Simulation summary

| crystal | symmetry | functional | result | measured |
|---|---|---|---|---|
| tetragonal TiOF | P4/mmm, tetragonal | r2SCAN+rVV10 | ρ$_{calc}$ 4.32 g/cm3; E$_{compound}$ − E$_{competing}$ phases 3 meV/atom; cohesive energy (E$_{coh}$) 6.31 eV per atom; density of states at the Fermi level 0.38 per eV per atom | TiOF (rutile, P42/mnm): density = 4.22 g/cm³ (X-ray density, X-ray cell) |
| orthorhombic LiI·H$_2$O | Pmma, orthorhombic | r2SCAN+rVV10 | ρ$_{calc}$ 3.33 g/cm3; E$_{compound}$ − E$_{competing}$ phases -5 meV/atom; cohesive energy (E$_{coh}$) 3.35 eV per atom | LiI(H2O) (phase not stated): density = 3.13 g/cm³ |
| tetragonal BaMn$_2$P$_2$ | I4/mmm, tetragonal | r2SCAN | ρ$_{calc}$ 4.82 g/cm3; E$_{compound}$ − E$_{competing}$ phases -225 meV/atom; cohesive energy (E$_{coh}$) 4.10 eV per atom | - |
| tetragonal CdGe$_2$S$_4$ | I-4, tetragonal | r2SCAN+rVV10 | ρ$_{calc}$ 4.02 g/cm3; E$_{compound}$ − E$_{competing}$ phases 156 meV/atom; cohesive energy (E$_{coh}$) 3.44 eV per atom | - |
| rhombohedral Zr$_3$NbC$_2$N$_2$ | R-3m, rhombohedral | r2SCAN | ρ$_{calc}$ 7.18 g/cm3; E$_{compound}$ − E$_{competing}$ phases 6 meV/atom; cohesive energy (E$_{coh}$) 7.45 eV per atom; density of states at the Fermi level 0.30 per eV per atom | - |
| cubic NbTc$_2$Ge | Fm-3m, cubic | r2SCAN | ρ$_{calc}$ 10.03 g/cm3; E$_{compound}$ − E$_{competing}$ phases 10 meV/atom; cohesive energy (E$_{coh}$) 6.03 eV per atom; density of states at the Fermi level 0.60 per eV per atom | - |
| trigonal ordered GaSe$_{0.5}$S$_{0.5}$ | P3m1, trigonal | r2SCAN+D4 | ρ$_{calc}$ 4.49 g/cm3; E$_{compound}$ − E$_{competing}$ phases 17 meV/atom | - |
| hexagonal Ti$_2$B$_2$C | P-6m2, hexagonal | r2SCAN | ρ$_{calc}$ 4.53 g/cm3; cohesive energy (E$_{coh}$) 6.64 eV per atom; density of states at the Fermi level 0.421 per eV per atom | - |
| hexagonal LuAuGe | P6$_3$mc, hexagonal | r2SCAN | ρ$_{calc}$ 12.35 g/cm3; E$_{compound}$ − E$_{competing}$ phases -66 meV/atom; cohesive energy (E$_{coh}$) 4.70 eV per atom; density of states at the Fermi level 0.11 per eV per atom | - |
| monoclinic LiCa$_2$BiSe$_4$ | Pm, monoclinic | r2SCAN+rVV10 | ρ$_{calc}$ 5.01 g/cm3; E$_{compound}$ − E$_{competing}$ phases 49 meV/atom; cohesive energy (E$_{coh}$) 3.96 eV per atom | - |
| trigonal IrO$_2$ | P-3m1, trigonal | r2SCAN | ρ$_{calc}$ 10.25 g/cm3; E$_{compound}$ − E$_{competing}$ phases 304 meV/atom; cohesive energy (E$_{coh}$) 4.91 eV per atom; density of states at the Fermi level 0.72 per eV per atom | IrO2 (tetragonal, P42/mnm): density = 11.7 g/cm³ (298 K), cohesive energy = 4.6736 eV per atom (0 K) |
| Li2TlFeF6 | R-3 | r2SCAN+U | ρ$_{calc}$ 4.81 g/cm3; E$_{compound}$ − E$_{competing}$ phases 51 meV/atom | - |
| TlLaCd2Se4 | P-3m1 | r2SCAN+rVV10 | ρ$_{calc}$ 6.08 g/cm3; E$_{compound}$ − E$_{competing}$ phases 43 meV/atom; cohesive energy (E$_{coh}$) 3.65 eV per atom | - |
| cubic Lu$_2$BeZn | Fm-3m, cubic | r2SCAN | ρ$_{calc}$ 9.02 g/cm3; E$_{compound}$ − E$_{competing}$ phases 71 meV/atom; cohesive energy (E$_{coh}$) 3.65 eV per atom; density of states at the Fermi level 0.63 per eV per atom | - |
| monoclinic UB$_2$O$_6$ | C2/c, monoclinic | PBEsol | ρ$_{calc}$ 5.02 g/cm3 | density = 5.1 g/cm³ (calculated from X-ray cell, X-ray diffraction) |
| trigonal TlSbO$_3$ | P-31c, trigonal | optB86b-vdW | ρ$_{calc}$ 6.96 g/cm3; E$_{compound}$ − E$_{competing}$ phases -83 meV/atom | - |
| monoclinic Tl$_2$LaI$_5$ | P2$_1$/m, monoclinic | r2SCAN+rVV10 | ρ$_{calc}$ 6.19 g/cm3; E$_{compound}$ − E$_{competing}$ phases 55 meV/atom; cohesive energy (E$_{coh}$) 3.24 eV per atom | - |
| monoclinic BeIn$_2$F$_4$ | P2$_1$/m, monoclinic | r2SCAN | ρ$_{calc}$ 4.19 g/cm3; cohesive energy (E$_{coh}$) 4.28 eV per atom | - |
| BaZrCl6 | R-3 | r2SCAN+rVV10 | ρ$_{calc}$ 3.09 g/cm3; cohesive energy (E$_{coh}$) 4.47 eV per atom | BaZrCl6 (phase not stated): density = 3.15 g/cm³ (298 K) |
| rhombohedral ordered Rb$_{0.5}$Na$_{0.5}$I | R-3m, rhombohedral | r2SCAN | ρ$_{calc}$ 3.62 g/cm3; E$_{compound}$ − E$_{competing}$ phases 21 meV/atom; cohesive energy (E$_{coh}$) 2.67 eV per atom | - |
| rhombohedral Hf$_2$TiCS$_2$ | R-3m, rhombohedral | r2SCAN | ρ$_{calc}$ 8.94 g/cm3; E$_{compound}$ − E$_{competing}$ phases 27 meV/atom; cohesive energy (E$_{coh}$) 6.67 eV per atom; density of states at the Fermi level 0.27 per eV per atom | - |
| tetragonal Ti$_3$Ni$_4$Sb$_4$ | I-42m, tetragonal | r2SCAN | ρ$_{calc}$ 7.16 g/cm3; cohesive energy (E$_{coh}$) 4.52 eV per atom | - |
| triclinic CaP$_3$ | P-1, triclinic | r2SCAN+rVV10 | ρ$_{calc}$ 2.78 g/cm3; E$_{compound}$ − E$_{competing}$ phases -35 meV/atom; cohesive energy (E$_{coh}$) 3.99 eV per atom; density of states at the Fermi level 0.01 per eV per atom | - |
| cubic Lu$_3$AlN | Pm-3m, cubic | r2SCAN | ρ$_{calc}$ 9.60 g/cm3; E$_{compound}$ − E$_{competing}$ phases -34 meV/atom; cohesive energy (E$_{coh}$) 5.33 eV per atom; density of states at the Fermi level 0.38 per eV per atom | - |
| hexagonal K$_2$TeO$_3$ | P6$_3$, hexagonal | r2SCAN+rVV10 | ρ$_{calc}$ 3.62 g/cm3; E$_{compound}$ − E$_{competing}$ phases 29 meV/atom; cohesive energy (E$_{coh}$) 3.80 eV per atom | - |
| hexagonal BaGaSi | P6/mmm, hexagonal | r2SCAN | ρ$_{calc}$ 4.80 g/cm3; E$_{compound}$ − E$_{competing}$ phases 78 meV/atom; cohesive energy (E$_{coh}$) 3.66 eV per atom; density of states at the Fermi level 0.58 per eV per atom | - |
| orthorhombic InSeCl | Pmmn, orthorhombic | r2SCAN+rVV10 | ρ$_{calc}$ 4.91 g/cm3; E$_{compound}$ − E$_{competing}$ phases 51 meV/atom; cohesive energy (E$_{coh}$) 3.21 eV per atom | InSeCl (CdCl2 type, R-3m): density = 4.52 g/cm³ (experimental density, not X-ray) |
| tetragonal ScPd$_2$Be$_2$ | I4/mmm, tetragonal | PBEsol | ρ$_{calc}$ 6.62 g/cm3; density of states at the Fermi level 0.40 per eV per atom | - |
| monoclinic NaSb$_2$O$_2$Cl$_3$ | C2/m, monoclinic | r2SCAN+rVV10 | ρ$_{calc}$ 3.72 g/cm3; cohesive energy (E$_{coh}$) 3.54 eV per atom | - |
| BaGa2Te4 | C222 | r2SCAN+rVV10 | ρ$_{calc}$ 5.22 g/cm3; cohesive energy (E$_{coh}$) 3.44 eV per atom | - |
| tetragonal ScAu$_4$ | I4/m, tetragonal | r2SCAN | ρ$_{calc}$ 15.63 g/cm3; E$_{compound}$ − E$_{competing}$ phases -37 meV/atom; density of states at the Fermi level 0.28 per eV per atom | - |
| orthorhombic GeBrF | Pna2$_1$, orthorhombic | r2SCAN+rVV10 | ρ$_{calc}$ 4.13 g/cm3; E$_{compound}$ − E$_{competing}$ phases 23 meV/atom; cohesive energy (E$_{coh}$) 3.51 eV per atom | - |